1. amorphous indium-gallium oxide (1:1 In:Ga), Ga atom (bonded to 5 O; 3.17 Å from the defect) at an O vacancy holding two H (charge +2; as one H on metal and a hydroxyl; the missing O was bonded to 1 In and 2 Ga; nearest metals In at 2.0 Å, Ga at 2.2 Å, Ga at 2.2 Å, Ga at 3.2 Å and In at 3.3 Å): DFT (r2SCAN) (remark: such values missed their lab check; a learned potential made the glass; the structure isn't a minimum in HSE06) quadrupole coupling C_Q of ⁷¹Ga 20.1 MHz, field-gradient asymmetry η 0.86
2. 96° (3 2̄ 5)/(4̄ 1 5̄) asymmetric grain boundary in MnP-type NiSi: r²SCAN + Landauer transport (remark: this method missed its lab check on pure metals' clean boundaries; a lower structure may exist; may not be converged) specific resistance 2.10 fΩ m², mean electron reflection probability (incident from the (3 -2 5) grain) 55.5 %, mean electron reflection probability (incident from the (-4 1 -5) grain) 56.6 %, Landauer conductance per area 0.2669 ×10¹⁵ S/m²
3. Ru (P6₃/mmc, hexagonal), free-standing (0001) slab, 0.85 nm thick,, 4 ML, T = 300 K, I ∥ [112̄0]: PBEsol + non-self-consistent spin-orbit coupling on rescaled r²SCAN geometries (remark: not checked against measurements) ballistic conductance per width 19.8 G₀/nm, ballistic conductance per cross-sectional area 1.81 ×10¹⁵ S/m², ratio to the bulk's ballistic conductance per area 1.24, ratio to the bulk's conductivity (at the same constant relaxation time) 0.984
4. a stack of nitrided SiO2 on Si0.75Ge0.25(110) strained to Si, interface 1: HISS (remark: one small model of the interface; the same calculation in HSE06 missed its lab check) valence band offset (VBM of Si0.75Ge0.25 less that of amorphous SiO2) 4.26 eV, conduction band offset (CBM of amorphous SiO2 less that of Si0.75Ge0.25) 3.13 eV